DFT results

the Ti adatom on the Al-terminated D0_22-Al3Ti(001) surface (without reconstruction, thermodynamically most stable termination) was studied in r2SCAN + transition-state theory with r2SCAN vibrations (remark: this method missed its lab check on pure metals' adatoms; its lowest form is Ti on Al's site plus Al adatom; uses lower magnetic states in which it wasn't relaxed), where its log10 of the defect's own diffusion coefficient in cm²/s at 300 °C equals -16.4, its log10 of the surface mass-transport diffusivity δD in cm³/s at 100 °C (stoichiometric crystal) equals -54.0, its log10 of the surface mass-transport diffusivity δD in cm³/s at 300 °C (stoichiometric crystal) equals -38.2 and its log10 of the surface mass-transport diffusivity δD in cm³/s at 400 °C (stoichiometric crystal) equals -33.8. Within HSE06 (partly with r2SCAN force constants) + T-matrix and Boltzmann transport, an interstitial lithium atom (Li_i) in zinc oxide (ZnO) (direction-averaged, q = +1, n_def = 1e20 cm⁻³, carrier-phonon scattering not included) (remark: the same calculation in r2SCAN missed its lab check on dopants that give free carriers; the defect's scattering is probably a little low) is found to have a lattice thermal conductivity at 300 K (free paths limited by boundaries to 20 nm) of 9.23 W/(m K), a lattice thermal conductivity at 300 K (free paths limited by boundaries to 100 nm) of 17.4 W/(m K) and a lattice thermal conductivity at 300 K (free paths limited by boundaries to 1000 nm) of 29.8 W/(m K). A Si atom (bonded to C and 3 Cl) of intact adsorbed SiMeCl3 on bare RuAl(110) (coverage 1.00 per nm²) was studied in RPBE ΔSCF on r2SCAN+rVV10 geometries (remark: its lab check passed, but had no case like this; at best metastable, as a reacted form is lower), where its core-level Si 2p3/2 binding energy (from the Fermi level, calibrated to one measured line) equals 102.75 eV. a single W adatom on Cu(100) with Al in a quarter of its top layer was studied in RPBE (remark: the same calculation in r2SCAN+rVV10 missed its lab check on metal adatoms; the adatom is metastable, as it's lower once it enters or rearranges the surface; functionals disagree on its spin; the added element's arrangement is assumed), where its adsorption energy from the free atom (negative if bound) equals -3.152 eV. Within PBEsol, Si on Mo's site paired with one Mo vacancy in Mo5Si3 [I4/mcm] (remark: the same calculation in r2SCAN missed its lab check on diffusion in compounds) is found to have a migration barrier (along c) of 2.38 eV, an activation energy of diffusion, formation plus migration (along c, stoichiometric crystal at 300 °C) of 5.12 eV and a migration barrier counted from the lowest metastable state on its path (along c) of 1.96 eV. Within HSE06, interstitial B in B-Nb2O5 [C2/c] (with the pure elements as reservoirs) (remark: a lower state may be missing; not checked against measurements) is found to have a formation energy with Fermi level in mid gap of -4.62 eV, a most stable charge with Fermi level in mid gap of 3 e, a formation energy with Fermi level at valence band top (charge +3) of -10.88 eV, a formation energy with Fermi level at valence band top (charge +2) of -7.45 eV and a formation energy with Fermi level at valence band top (charge +1) of -3.65 eV. Within HSE06 on r2SCAN geometries, an In atom (bonded to 5 O; 2.83 Å from the defect) at interstitial H (charge -1; as a hydroxyl; nearest metals In at 2.7 Å, In at 2.8 Å, In at 2.8 Å, Ga at 2.9 Å and Zn at 3.3 Å) in amorphous In-Ga-Zn oxide (In:Ga:Zn = 3:1:2) (remark: such values missed their lab check, which had only other elements; a learned potential made the glass; it may ionize in a larger cell; metals trap two of the electrons, and in HSE06 such forms are almost never as stable as charge +1) is found to have a quadrupole coupling C_Q of ¹¹⁵In of -292 MHz. Within rev-vdW-DF2//r2SCAN+rVV10, CF on the 2×1 reconstructed Si(100) surface terminated by one H per dimer atom (coverage 0.85 per nm², reacted: its C on 2 Si, inserted into a surface bond, and in the surface 1 Si-Si bond opened) (remark: not checked against measurements) is found to have a reactive adsorption energy from the gas (negative if exothermic) of -3.40 eV. Within r2SCAN, zinc diffusing interstitially in quartz (silica) [P3221, No. 154] (path: the lowest for long-range travel along one line, charge 0) (remark: a rival form or path lies close; not checked against measurements) is found to have a migration volume (positive if pressure raises the barrier) of 7.4 Å³, a slope of the migration barrier with tensile biaxial strain in the (001) plane of -49 meV/%, a slope of the migration barrier with tensile strain under uniaxial stress along [100] (minimum over orientations) of -37 meV/% and a slope of the migration barrier with tensile strain under uniaxial stress along [100] (maximum over orientations) of -2 meV/%. Within r2SCAN, the Zr atom at the [1-210]-axis symmetric tilt grain boundary on the (10-11) plane of hcp Ru (1 solute atom per 0.66 nm²) (remark: not checked against measurements) is found to have a free-surface segregation energy from a substitutional site in bulk Ru (negative if bound) (solute left where the cleavage finds it) of -1.20 eV. Within B3LYP-D4/C-PCM, the fourth transition state in the aqueous cleavage of the Si-N bond of Si(NHSiH3)2F-NHSiH3 (a cluster model of silicon nitride) by F⁻ (3 further explicit waters, etchant at 1 mol/L, associative path; at this point: Si-N breaks) is found to have a Si-N distance (bond to the leaving group) of 2.474 Å and a magnitude of the imaginary frequency of 85 cm-1. an O vacancy near the interface of amorphous HfO2 on amorphous InGa3Zn2O8 (6.3 Å into the amorphous InGa3Zn2O8 from interface 1, total charge +2, reaction: H in the O vacancy + H on a nearby anion → the vacancy + H2) was studied in r2SCAN (remark: one path at one site in one model; the H2 is bound to the site; a doubtful saddle; the end was held apart, and is no minimum; no saddle lies above both ends; only H's modes are counted; not checked against measurements), where its zero-point correction to the forward barrier (with hydrogen) equals -0.115 eV, its zero-point correction to the forward barrier (with deuterium) equals -0.081 eV, its zero-point correction to the reverse barrier (with hydrogen) equals 0.000 eV, its zero-point correction to the reverse barrier (with deuterium) equals 0.000 eV, its zero-point correction to the reaction energy (with hydrogen) equals -0.115 eV and its zero-point correction to the reaction energy (with deuterium) equals -0.081 eV. the reaction Rh(C2H4)2(acac)(g) + 14 HCOOH(g) → Rh(s) + 23 CO(g) + 29/2 H2(g) + 7 H2O(g) (acac: acetylacetonate) was studied in ωB97M-V with measured sublimation enthalpies (remark: this method missed its lab check), where its reaction enthalpy at 298 K equals 14.62 eV. Within HSE06 on r2SCAN geometries, an In atom (bonded to 5 O; 3.22 Å from the defect) at interstitial H (charge -1; as a hydroxyl; nearest metals In at 2.6 Å, In at 2.6 Å, In at 2.8 Å, In at 2.9 Å and In at 3.0 Å) in glassy In2O3 (remark: such values missed their lab check, which had only other elements; a learned potential made the glass; it may ionize in a larger cell; metals trap two of the electrons, and in HSE06 such forms are almost never as stable as charge +1; includes a lasting rearrangement of the glass) is found to have a quadrupole coupling C_Q of ¹¹⁵In of 301 MHz. Within HSE06 on r2SCAN geometries, an O atom (neighbours Zn at 1.85 Å (which has 3 O), Ga at 1.88 Å (4 O), In at 2.27 Å (6 O); 3.18 Å from the defect) at an O vacancy (charge +1; the missing O was bonded to 1 In, 1 Ga and 2 Zn; nearest metals In at 1.6 Å, Zn at 2.3 Å, Zn at 2.5 Å, Ga at 2.7 Å and Zn at 3.5 Å) in amorphous indium gallium zinc oxide with an atomic ratio of In:Ga:Zn = 1:1:2 (remark: not checked against measurements; a learned potential made the glass; this form is never the stable one in HSE06) is found to have an isotropic ¹⁷O hyperfine coupling of -14.4 MHz, a principal ¹⁷O hyperfine value (smallest in size) of -0.7 MHz, a principal ¹⁷O hyperfine value (middle in size) of -0.8 MHz and a principal ¹⁷O hyperfine value (largest in size) of -41.6 MHz. The etch step HCl(g) → Cl (on 1 Zr) + H (on 1 O) (HCl splitting its H-Cl bond, starting over Zr and O) on fluorinated monoclinic ZrO2(-111), with 18.0 F per nm² (1.33 nm² cell) was studied in HSE06-D3(BJ)//r2SCAN+rVV10 (remark: not checked against measurements; the surface is metastable, as it has a lower form), where its adsorption energy before reaction (negative if bound) equals -0.39 eV and its reaction energy (from the separated reactants to the product) equals 0.46 eV. Within LAK on r2SCAN geometries, an O atom (bonded to 3 In and 1 Zn; 3.07 Å from the defect) at an O vacancy holding two H (charge 0; as two H on metals; the missing O was bonded to 2 In and 2 Zn; nearest metals Zn at 1.8 Å, Zn at 2.0 Å, In at 2.2 Å, Ga at 3.4 Å and Ga at 3.5 Å) in a-InGaZnO4 obtained at a quenching rate of 270 K ps⁻¹ (remark: such values missed their lab check; a learned potential made the glass; includes a lasting rearrangement of the glass) is found to have a quadrupole coupling C_Q of ¹⁷O of 2.54 MHz. Within ωB97X-D3(BJ), the gas-phase reaction MoO2Br2 + HOSiH2OSiH2OH → MoO(OSiH2OSiH2OH)(OH)Br2 (second reactant: a molecular model of a pair of neighbouring silanols; surface modeled: silica) (remark: the new group bends back onto the metal, which a surface may not allow) is found to have a H-O distance (broken bond, in the product) of 3.24 Å, a H-O Mayer bond order (broken bond, in the product) of 0.00, a Mo-O distance (new bond in the product) of 1.85 Å, a Mo-O Mayer bond order (new bond in the product) of 0.95, a H-O distance (new bond in the product) of 0.97 Å and a H-O Mayer bond order (new bond in the product) of 0.92. An O atom (bonded to 1 In, 2 Ga and 1 Zn; 2.40 Å from the defect) at an O vacancy (charge 0; the missing O was bonded to 2 Ga and 1 Zn; nearest metals Ga at 1.4 Å, Ga at 1.5 Å, Zn at 2.1 Å, Ga at 2.8 Å and Ga at 3.7 Å) in amorphous indium gallium zinc oxide with an atomic ratio of In:Ga:Zn = 2:1:1 was studied in LAK on r2SCAN geometries (remark: such values missed their lab check; a learned potential made the glass), where its quadrupole coupling C_Q of ¹⁷O equals 3.97 MHz. Within PBEsol + Landauer transport, the asymmetric 61.9° grain boundary (1 -5 5)/(-7 -1 1) (Σ17) in bcc Mo (remark: the same calculation in r2SCAN missed its lab check; a form of nearly equal energy has another resistance; may not be converged) is found to have a specific resistance of 0.898 fΩ m², a mean electron reflection probability (incident from the (1 -5 5) grain) of 51.6 %, a mean electron reflection probability (incident from the (-7 -1 1) grain) of 54.0 % and a Landauer conductance per area of 0.5874 ×10¹⁵ S/m². Within HSE06 + Boltzmann transport with a constant mean free path, AgTe3 [Im-3m] (r2SCAN structure) (remark: the same calculation in r2SCAN missed its lab check; without dispersion, so weakly bound layers or chains may lie too far apart; the lattice has imaginary phonons at 295 K in one or more functionals) is found to have an apparent carrier density from the size of the mean Hall coefficient at 295 K of 13.9 ×10²² cm⁻³ and a Hall mobility at 295 K per nm of mean free path of 0.346 cm²/(V s). the transition state of the gas-phase protolysis WOCl4 + (CH3)2NNH2 → WO(CH3N(CH3)NH)Cl3 + HCl (singlet reaction channel) was studied in ωB97X-D3(BJ), where its W-Cl distance (breaking bond) equals 2.81 Å, its W-Cl Mayer bond order (breaking bond) equals 0.38, its H-N distance (breaking bond) equals 1.39 Å, its H-N Mayer bond order (breaking bond) equals 0.28, its W-N distance (forming bond) equals 2.07 Å and its W-N Mayer bond order (forming bond) equals 1.27. The reaction [C2H5O]* + Ru(tmm)(CO)3 → [C2H5O]Ru(tmm)(CO)2* + CO (Ru(tmm)(CO)3 = tricarbonyl(trimethylenemethane)ruthenium) at a full inhibitor layer of ethanol (bound by EtOH + OH* → C2H5O* + H2O; 5.6 per nm²), less one molecule per cell, on Cu2O(100) with 5.6 bridging OH/nm² (model of native copper oxide) (1.43 nm² slab cell, gas phase at 10 Pa) was studied in transition-state theory on r2SCAN+rVV10 (remark: not checked against measurements; a higher saddle may lie on the way; a surface atom is drawn up, over an unknown barrier; an unconfirmed saddle; with estimated vibrations), where its log10 of the net rate per site in s⁻¹, ignoring competing reactions (150 °C) equals -31.6, its log10 of the net rate per site in s⁻¹, ignoring competing reactions (250 °C) equals -25.2 and its log10 of the net rate per site in s⁻¹, ignoring competing reactions (350 °C) equals -20.8. O interstitial in a TaN(001)/amorphous HfO2/TaN(001) stack (depth in electrode 3.3 Å (from interface 1), sheet density 8.0×10¹³ cm⁻²) was studied in HSE06 (remark: one site in one model; includes a wider rearrangement of the stack; not checked against measurements), where its formation energy at the electrode's Fermi level (against O2 molecules) equals -0.53 eV. Within r2SCAN, an O atom (bonded to 1 In, 1 Ga and 2 Zn; 2.60 Å from the defect) at an O vacancy holding two H (charge +2; as one H on metal and a hydroxyl; the missing O was bonded to 2 In and 2 Zn; nearest metals In at 2.0 Å, Zn at 2.2 Å, In at 2.4 Å, Zn at 2.7 Å and Zn at 3.1 Å) in amorphous indium gallium zinc oxide with an atomic ratio of In:Ga:Zn = 3:1:1 (remark: not checked against measurements; a learned potential made the glass; without the cell's charged background, about 0.2 eV higher per unit of positive charge; with the core hole its sign may differ) is found to have an initial-state O 1s binding-energy shift (relative to its element's mean in the defect-free film) of 0.98 eV and an initial-state O 1s binding-energy shift (relative to the same atom without the defect) of 0.64 eV. The reaction Mo(cht)(CO)3 → Mo(cht)(CO)2* + CO (Mo(cht)(CO)3 = tricarbonyl(cycloheptatriene)molybdenum) on a-Al2O3 slab with 7.2 surface OH per nm² (1.11 nm² supercell) was studied in optB88-vdW//r2SCAN+rVV10 (remark: r2SCAN+rVV10 missed its lab check on barriers; one patch of a glass that a learned potential made; the slab has a lower form), where its activation barrier (from the adsorbed state) equals 1.42 eV and its transition-state energy (relative to the separated reactants) equals 0.15 eV. the splitting of surface-bound SiBr3Cl into surface-bound SiBr2Cl and one bromine adatom on the silicon/titanium-terminated (131) face of C54 TiSi2 (a-axis shortest, c-axis longest) was studied in harmonic transition-state theory on rev-vdW-DF2 (remark: this method missed its lab check on barriers; it probably has a faster way to split; no saddle, as the path falls straight to the products; a reactant or product has no intact minimum), where its log10 of the backward rate constant in s⁻¹ (300 °C, per site at unit coverages) equals -10.3. Within binary-encounter-Bethe (BEB) theory on Hartree-Fock orbitals with an ωB97M-V threshold, gaseous ZrMe(OMe) (name: methoxo(methyl)zirconium) (remark: not checked against measurements; Hartree-Fock's electronic state may differ from DFT's; a ground state's spin is unsure) is found to have a total electron-impact ionization cross section at 8 eV of 0.614 Å², a total electron-impact ionization cross section at 10 eV of 1.39 Å², a total electron-impact ionization cross section at 12 eV of 2.27 Å², a total electron-impact ionization cross section at 15 eV of 3.79 Å², a total electron-impact ionization cross section at 20 eV of 6.44 Å² and a total electron-impact ionization cross section at 30 eV of 9.92 Å². the bcc Mo(110) / 29 O atoms per nm² / hcp Ru(0001) junction (bottom-to-top order, 14:15 surface-cell match, maximum strain 1.4%, 11° twist between close-packed rows of successive crystals) was studied in r2SCAN + Landauer transport (remark: this method missed its lab check on sharp joins of pure metals; an idealized interface; a lower structure may exist), where its specific resistance equals 16.7 fΩ m², its mean electron reflection probability (incident from the lower Mo) equals 95.1 %, its mean electron reflection probability (incident from the upper Ru) equals 96.6 % and its Landauer conductance per area equals 0.05727 ×10¹⁵ S/m². Within ωB97M-V//ωB97X-D3(BJ), MoClBr⁻(g) → MoCl⁻(g) + Br(g) (remark: not checked against measurements; a ground state's spin is unsure) is found to have a dissociation energy at 0 K of 4.61 eV. Within unimolecular rate theory on PBE0-D3(BJ), gaseous ZrCl3 (10 Pa in 100 Pa of N2) (remark: the same calculation in ωB97M-V missed its lab check on main-group rates; a ground state's spin is unsure) is found to have a log10 of an upper bound on the total one-step unimolecular decomposition rate in s⁻¹ (100 °C) of -55.9, a log10 of an upper bound on the total one-step unimolecular decomposition rate in s⁻¹ (200 °C) of -41.3, a log10 of an upper bound on the total one-step unimolecular decomposition rate in s⁻¹ (300 °C) of -31.9 and a log10 of an upper bound on the total one-step unimolecular decomposition rate in s⁻¹ (400 °C) of -25.3. MoO2Cl2 adsorbed on a full inhibitor layer of benzotriazole (bound by benzotriazole + NH2* → C6H4N3* + NH3; 3.4 per nm²) on a-Si3N4 with 4.3 NH2/nm² and 4.3 NH/nm² (1.16 nm² supercell) was studied in optB88-vdW//r2SCAN+rVV10 (remark: not checked against measurements; one patch of a glass that a learned potential made; the slab has a lower form), where its molecular adsorption energy (negative if bound) equals -0.87 eV.